Calculated properties

Q: What does HISS give for orthorhombic Cd$_5$S$_3$Se$_2$(100) in Imm2 (8.4 Å thick film)?
A: The theoretical smallest direct gap is 2.860 eV.

Task: estimate the DFT (r2SCAN) result for Ga substituting for In (site 1 of 3) in monoclinic ScInN$_2$ in Pm (1 of 6 replaced).
Answer: lattice constant a 5.592 Å, lattice constant b 3.236 Å, lattice constant c 7.839 Å, mean distance from the doped site to its 6 nearest neighbours 2.218 Å and change in volume per atom -2.126 %

Task: estimate the DFT (r2SCAN) result for tetragonal Fe$_4$CoGa in P4/mmm.
Answer: lattice constant a 2.955 Å, lattice constant c 8.191 Å, density 8.171 g/cm³, mean distance to the nearest neighbour 2.492 Å and shortest distance between two atoms 2.488 Å

Task: estimate the DFT (PBEsol) result for Cd substituting for Zn in tetragonal Ca$_2$Ag$_5$Zn$_2$ in P4/mmm (1 of 8 replaced).
Answer: density of states within about 0.4 eV of the Fermi level 0.385 states/eV per atom

Q: What does MS0 give for rhombohedral TiCuAl$_5$ in R3m?
A: The density of states within about 0.4 eV of the Fermi level is 0.549 states/eV per atom.

Task: estimate the DFT (PBEsol) result for monoclinic MgSbSe$_2$I in C2/m.
Answer: mean electron effective mass 0.26 m_e

Task: estimate the DFT (r2SCAN) result for a neutral W antisite on the Hf site in cubic HfWZn$_4$ in F-43m (24-atom supercell, referenced to the pure elements).
Answer: formation energy 1.09 eV

In the lab, Ga0.5In0.5As (alloy, F-43m) shows a band gap of 0.72 eV (polycrystal, 300 K, direct, n = 5e16 to 2.5e18 cm-3, photoconductivity).
Q: What does r²SCAN+D3(BJ)-ATM give for tetragonal InGaAs$_2$(100) in P-4m2 (18.7 Å thick film)?
A: The theoretical smallest direct gap is 0.828 eV.

Q: What does DFT (r2SCAN) give for orthorhombic CuAsSe(100) in Pnma (5.8 Å thick film)?
A: The mean distance to the nearest neighbour is 2.325 Å, the distance between the film's outermost nuclei is 4.069 Å and the shortest distance between two atoms is 2.317 Å.

Task: estimate the hybrid DFT (HSE06) result for As substituting for N in Ca4PdN2 in Cmcm (12.5% As).
Answer: theoretical widest gap near the Fermi level 0.497 eV and theoretical gap between filled and empty levels 0.497 eV

Q: What does DFT (PBEsol) give for triclinic Cd$_3$Hg$_3$S$_4$Se$_2$ in P1?
A: The volume is 26.2 Å³/atom.

Task: estimate the DFT (LDA) result for rhombohedral GaAl$_3$PSb$_3$(11-20) in R3m (4.2 Å thick film).
Answer: electron affinity 3.89 eV